First-principles data

When cubic K2CaMgF6 (Fm-3m) is calculated with DFT (PBEsol) (remark: doubtful: the cell and its end members may not have kept one structure), the mixing energy relative to KMgF3 and KCaF3 in the Pm-3m structure is -4.822 meV per atom.